Calculated properties

Q: What does PBE give for SnGe2SeTe2 (space group Imm2, No. 44)?
A: The first-shell Ge bond distance (max.) is 3.337 angstrom.

Q: What does PBEsol give for ordered Ge0.5Si0.5O2 (space group Pmn21, No. 31) (+2.4% (001) biaxial strain)?
A: The first-shell Ge bond distance (max.) is 1.950 angstrom and the lattice strain Δd/d0 of the (001) planes is -2.284 %.

Task: estimate the PBEsol result for Pt3PdGe2Si2 (space group Pm, No. 6) (+1% (001) biaxial strain).
Answer: first-shell Ge bond distance (max.) 2.984 angstrom and lattice strain Δd/d0 of the (001) planes -1.057 %

Q: What does PBE give for NbIrGe (space group Pnma, No. 62) (+1.5% (001) biaxial strain)?
A: The first-shell Ge bond distance (max.) is 2.858 angstrom and the lattice strain Δd/d0 of the (001) planes is -1.159 %.

Q: What does PBEsol give for ordered PtGe0.25Si0.75 (space group Pm, No. 6) (uniaxial strain ε = -1.5% along [010])?
A: The first-shell Ge bond distance (max.) is 2.896 angstrom and the strain averaged over the two transverse directions is 0.589 %.

Task: estimate the PBE result for Ni2GeSi (space group Pmn21) (+1% uniaxial strain along [100]).
Answer: first-shell Ge bond distance (max.) 2.784 angstrom and strain averaged over the two transverse directions -0.369 %

Task: estimate the PBEsol result for NbReGe2Si2 (space group Cm) (-0.5% biaxial strain in the (001) plane).
Answer: first-shell Ge bond distance (max.) 2.714 angstrom and lattice strain Δd/d0 of the (001) planes 0.294 %

Q: What does PBEsol give for GeSi5 (space group Imm2, No. 44)?
A: The first-shell Ge bond distance (max.) is 2.408 angstrom.

Q: What does rev-vdW-DF2 give for ordered GeS0.25Se0.75 (space group Pm, No. 6) (at 2 gigapascals)?
A: The first-shell Ge bond distance (max.) is 2.597 angstrom and the dilatation ΔV/V is -5.580 %.

Q: What does PBEsol give for TiGe2O6 (space group C2, No. 5) (uniaxial strain ε = +1.5% along [001])?
A: The first-shell Ge bond distance (max.) is 1.761 angstrom and the strain averaged over the two transverse directions is -0.206 %.

Task: estimate the PBEsol result for Sn2SiGe3 (space group Imm2, No. 44).
Answer: first-shell Ge bond distance (max.) 2.624 angstrom

Task: estimate the r2SCAN result for Zr4GeSb7 (space group Pm, No. 6) (+1.6% (001) biaxial strain).
Answer: first-shell Ge bond distance (max.) 3.114 angstrom and lattice strain Δd/d0 of the (001) planes -0.866 %

Q: What does r2SCAN give for Ge3C (space group C2/m, No. 12) (+2% (010) biaxial strain)?
A: The first-shell Ge bond distance (max.) is 2.180 angstrom and the lattice strain Δd/d0 of the (010) planes is -0.693 %.

Q: What does PBEsol give for PtNi3GeSi3 (space group Pm) (+3% biaxial strain in the (010) plane)?
A: The first-shell Ge bond distance (max.) is 2.516 angstrom and the lattice strain Δd/d0 of the (010) planes is -4.293 %.

Q: What does PBEsol give for ordered Si0.5Ge0.25Sn0.25 (space group Cm, No. 8) (+0.5% (001) biaxial strain)?
A: The first-shell Ge bond distance (max.) is 2.647 angstrom and the lattice strain Δd/d0 of the (001) planes is -0.191 %.

Q: What does PBE give for ordered Li4Si0.5Ge0.5O4 (space group Amm2, No. 38)?
A: The first-shell Ge bond distance (max.) is 1.792 angstrom.

Q: What does PBE give for PdPt3Ge4 (space group Pm, No. 6) (+0.75% (010) biaxial strain)?
A: The first-shell Ge bond distance (max.) is 2.709 angstrom and the lattice strain Δd/d0 of the (010) planes is -0.905 %.

Q: What does rev-vdW-DF2 give for ordered GeS0.25Se0.5Te0.25 (space group Pm, No. 6) (+0.5% (001) biaxial strain)?
A: The first-shell Ge bond distance (max.) is 2.623 angstrom and the lattice strain Δd/d0 of the (001) planes is -0.226 %.

Task: estimate the PBEsol result for ordered Si2.5Ge0.5C2 (space group Cm, No. 8) (+1.6% (001) biaxial strain).
Answer: first-shell Ge bond distance (max.) 2.303 angstrom and lattice strain Δd/d0 of the (001) planes -0.982 %

Q: What does PBE give for ordered Ge0.25Si0.75O2 (space group C2/m, No. 12) (+2.25% (010) biaxial strain)?
A: The first-shell Ge bond distance (max.) is 1.984 angstrom.

Q: What does PBE give for Ni8GeSi7 (space group Pm) (+2.4% uniaxial strain along [001])?
A: The first-shell Ge bond distance (max.) is 2.711 angstrom and the strain averaged over the two transverse directions is -0.790 %.

Q: What does r2SCAN give for ordered Hf0.125Ti0.875Si0.875Ge0.125 (space group Pm, No. 6) (+1.5% (001) biaxial strain)?
A: The first-shell Ge bond distance (max.) is 2.841 angstrom and the lattice strain Δd/d0 of the (001) planes is -0.768 %.

Q: What does r2SCAN give for HfSnGe4Si2O16 (space group Cm, No. 8) (-2% (100) biaxial strain)?
A: The first-shell Ge bond distance (max.) is 1.926 angstrom and the lattice strain Δd/d0 of the (100) planes is 1.549 %.

Task: estimate the PBE result for GeHf2O6 (space group C222) (+2% biaxial strain in the (100) plane).
Answer: first-shell Ge bond distance (max.) 1.776 angstrom and lattice strain Δd/d0 of the (100) planes -2.762 %

Task: estimate the PBEsol result for thortveitite-type indium germanate (-1.5% (001) biaxial strain).
Answer: first-shell Ge bond distance (max.) 1.769 angstrom and lattice strain Δd/d0 of the (001) planes 1.658 %

Task: estimate the PBEsol result for ordered Sn0.5Ge0.5O2 (space group P21/c, No. 14) (-1.6% (001) biaxial strain).
Answer: first-shell Ge bond distance (max.) 1.953 angstrom and lattice strain Δd/d0 of the (001) planes 1.246 %

Task: estimate the r2SCAN result for ordered Ge0.2Si0.8C (space group Cm, No. 8) (+4.5% (100) biaxial strain).
Answer: first-shell Ge bond distance (max.) 2.000 angstrom and lattice strain Δd/d0 of the (100) planes -2.010 %

Task: estimate the r2SCAN result for Si8C7Ge (space group Pm, No. 6) (uniaxial strain ε = +2.4% along [001]).
Answer: first-shell Ge bond distance (max.) 2.259 angstrom and strain averaged over the two transverse directions -0.390 %

Task: estimate the PBEsol result for Ta2GeTe (space group Imm2, No. 44) (-3% (010) biaxial strain).
Answer: first-shell Ge bond distance (max.) 2.639 angstrom and lattice strain Δd/d0 of the (010) planes 3.243 %

Q: What does PBE give for ordered PtGe0.5Si0.5 (space group Pmc21, No. 26)?
A: The first-shell Ge bond distance (max.) is 2.994 angstrom.

Task: estimate the PBE result for PtNiGe2 (space group Pmn21, No. 31) (uniaxial strain ε = +1% along [001]).
Answer: first-shell Ge bond distance (max.) 2.658 angstrom and strain averaged over the two transverse directions -0.317 %

Task: estimate the PBEsol result for ordered PtPdGe0.5Si1.5 (space group Pm, No. 6) (-1.6% (001) biaxial strain).
Answer: first-shell Ge bond distance (max.) 2.828 angstrom and lattice strain Δd/d0 of the (001) planes 1.870 %